Calculated properties

With r2SCAN+rVV10 on r2SCAN geometries, we obtain for (100) cleavage through a layer of substitutional Si on Mo sites in cubic Mo (molybdenum) in Im-3m, No. 229 (Γ_Si = 2.52 nm⁻² (1 per 4 primitive 2D cells), cell charge q = 0, cleaved between atomic planes spaced by 1.58 Å) (remark: not checked against measurements; r2SCAN probably overstates the clean faces' magnetism) a change in unrelaxed cleavage energy per Si atom with respect to the pristine crystal of -1.60 eV, an ideal cleavage strength (rigid separation, estimated at the opening where the r2SCAN stress peaks) of 42.6 GPa and an estimated change in peak cohesive stress (σ_max − σ_max,pure)/σ_max,pure at the r2SCAN peak-traction opening of -4.5 %.